{"formula": "monoclinic hafnium oxide", "sg": "P21/c", "case": "complex of a Nb-for-Hf substitution and a Ca-for-Hf substitution (NbHf–CaHf), charge -2, spin 1/2, about C1 symmetry, nucleus: Hf with 7 O at 2.04 to 2.24 Å, 3.59 Å from the atom with the most spin", "xc": "HSE06 hybrid DFT", "remark": "hardly checked against measurements for such a metal; the isotropic part lacks core polarization", "isotropic ¹⁷⁷Hf hyperfine coupling a [MHz]": 5.22, "axial ¹⁷⁷Hf hyperfine coupling b (A∥ = a + 2b) [MHz]": 0.25}